## spinel MgY2S4 [#227]
DFT-r2SCAN results
pressure coefficient of the band gap dE_g/dP: -21.6 meV/GPa
calculated band gap volume deformation potential: 1.44 eV
calculated logarithmic volume derivative of the minimum direct bandgap: 1.44 eV
bulk modulus: 66.7 GPa

## K2NiF6 (dipotassium hexafluoronickelate) [#225]
r²SCAN+U results
pressure coefficient of the band gap dE_g/dP: -17.5 meV/GPa
calculated band gap volume deformation potential: 0.44 eV
calculated logarithmic volume derivative of the minimum direct bandgap: 0.40 eV
bulk modulus: 25.3 GPa